According to PBEsol, a neutral Pt antisite on the Pd site (site 2 of 2) in Pd₃PtTe₈ (C2/m) (36-atom host supercell) has a N(E) within ~0.4 eV of E_F of 0.438 states/eV per atom.
According to r²SCAN-L, HfIrNi (P2₁/m) has a N(E) within ~0.4 eV of E_F of 0.708 states/eV per atom.
According to r²SCAN+SOC, Sb substituting for Pt in Pt2Si (I4/mmm) (1 in 16) has a N(E) within ~0.4 eV of E_F of 0.364 states/eV per atom.
According to LDA, Mo₃WZr₂ (R3̄m) has a N(E) within ~0.4 eV of E_F of 0.610 states/eV per atom.
At the r2SCAN level, Mg8LaSb6 (R-3) shows a N(E) within ~0.4 eV of E_F of 0.222 states/eV per atom.
At the HSE06 level, a Ta-for-Al substitution (site 2 of 2) in D022 niobium trialuminide (substitution level 1/27) shows a N(E) within ~0.4 eV of E_F of 0.214 states/eV per atom.
According to PBEsol, a neutral Bi vacancy in AgBi2F8 (C2/m) (33-atom cell) (remark: doubtful: the average over energy may be far from the value at the Fermi level itself, and can even change the other way) has a N(E) within ~0.4 eV of E_F of 0.183 states/eV per atom.
According to HSE06, a neutral Pd vacancy in Al₃Pd₂Y (P6/mmm) (54-atom host supercell) has a N(E) within ~0.4 eV of E_F of 0.348 states/eV per atom.
At the LDA level, AuCTi₃ (Pm3̄m) shows a N(E) within ~0.4 eV of E_F of 0.733 states/eV per atom.
At the PBEsol level, a neutral Mn antisite on the Ni site in Mn₂Ni (Pnma) (24-atom host supercell) (remark: doubtful) shows a N(E) within ~0.4 eV of E_F of 1.086 states/eV per atom, a spin polarization P close to the Fermi level of 4.89 %, a total spin moment per cell of 4.554 Bohr magnetons and a largest on-site spin moment of 2.202 Bohr magnetons.
According to PBEsol, a neutral Hf vacancy in HfMoO₄ (Cmmm) (24-atom host supercell) has a N(E) within ~0.4 eV of E_F of 0.242 states/eV per atom, a spin polarization P close to the Fermi level of 49.77 %, a total spin moment per cell of 3.998 Bohr magnetons and a largest on-site spin moment of 0.637 Bohr magnetons.
At the HISS level, a P-for-Se substitution (site 1 of 8) in MoSe₈Ta₂W (P3m1) (substitution level 1/24) shows a N(E) within ~0.4 eV of E_F of 0.271 states/eV per atom.
According to SOGGA11, a S-for-Te substitution in Hf₃Te₂ (I4/mmm) (doped with 25% sulfur) has a N(E) within ~0.4 eV of E_F of 0.482 states/eV per atom.
At the SOGGA11 level, an In-for-Pd substitution (site 1 of 3) in Ca₂Ge₃Pd₄Zn (P4̄m2) (substitution level 1/16) shows a N(E) within ~0.4 eV of E_F of 0.479 states/eV per atom.
According to HSE06, Pd substituting for Si in Ta2Si (I4/mcm) (1 in 8) has a N(E) within ~0.4 eV of E_F of 0.440 states/eV per atom.
At the HSE06 level, a Mn-for-Sc substitution in IrNi₃Sc₂ (R3̄m) (substitution level 1/8) (remark: doubtful: the cell isn't fully relaxed) shows a N(E) within ~0.4 eV of E_F of 0.442 states/eV per atom, a spin polarization P close to the Fermi level of -28.39 %, a total spin moment per cell of 10.88 Bohr magnetons and a largest on-site spin moment of 4.399 Bohr magnetons.